Computed values

PBEsol predicts that Y2MnAsO8 (I-4m2) (remark: without LO-TO splitting) has a maximum zone-center phonon frequency (no LO-TO splitting) of 865 cm-1.
rVV10 gives Bi<sub>5</sub>SbS<sub>3</sub>Te<sub>6</sub> (Cm, no. 8) a volume of 33 Å^3/atom.
HISS gives PuZn<sub>2</sub> (Fd-3m, no. 227) a mean density of states in a window of roughly ±0.4 eV centred on E<sub>F</sub> of 0.897 states/eV per atom, an electron spin polarization in an energy window around E<sub>F</sub> of 59.63 % and a maximum site-projected spin moment of 5.069 Bohr magnetons.
r2SCAN+D3(BJ) predicts that a 2D sheet of PH<sub>4</sub>Br (P4/nmm, no. 129) (layer count 2) has an IP of 7.4 eV.
HSE06 predicts that CsKZn<sub>2</sub>As<sub>2</sub> (11-20) (P-3m1, no. 164) (4.2 Å slab) has an IP of 3.3 eV.
HSE06 predicts that LaGa<sub>2</sub> (P6/mmm, no. 191) has a mean density of states in a window of roughly ±0.4 eV centred on E<sub>F</sub> of 0.414 states/eV per atom.
PET-OMAD-S (machine-learned potential) predicts that a (100)-oriented N4RuTiZr2 surface (#11) (10.2 Å slab) has a surface energy σ of 2.3 J/m².
LDA predicts that Ti-site Nb (Nb<sub>Ti</sub>) in TiRhZn (P-3m1, no. 164) (1 out of 12) has a mean density of states in a window of roughly ±0.4 eV centred on E<sub>F</sub> of 0.605 states/eV per atom.
HSE06 gives NpSi (001) (Cmcm, no. 63) (6.8 Å slab) an electron work function of 3.9 eV.
r2SCAN+D3(BJ)-ATM+SOC predicts that a 2D sheet of ordered InSe<sub>0.5</sub>S<sub>0.5</sub> (P6<sub>3</sub>mc, no. 186) (layer count 4) has a calculated min. direct gap of 1.308 eV.
r2SCAN gives a (001)-cut slab of CaInF<sub>6</sub> (thickness ~13 Å, Br replacing the outermost F atoms) an electron work function of 8.1 eV.
PET-MAD-S 1.6 (machine-learned potential) gives Zr<sub>4</sub>PtCu (100) (I422, no. 97) (6.6 Å slab) a surface energy σ of 1.9 J/m².
r2SCAN+SOC gives In-site Ge (Ge<sub>In</sub>) (site 1 of 2) in ScIn<sub>4</sub>GaN<sub>6</sub> (P3, no. 143) (1 out of 12) (remark: doubtful: it includes the strain energy of another functional's geometry) a substitution energy of 0.2 eV.
PET-OMat-S (machine-learned potential) predicts that a neutral Co vacancy in YCoIn5 (P4/mmm) (28-atom cell, from the pure elements) has an energy of formation of 0.5 eV.
rev-vdW-DF2 predicts that WRh<sub>8</sub> (110) (I4/mmm, no. 139) (11.4 Å slab) has an electron work function of 4.8 eV.
r2SCAN gives V2ZnN (P63/mmc) a mean density of states in a window of roughly ±0.4 eV centred on E<sub>F</sub> of 0.643 states/eV per atom.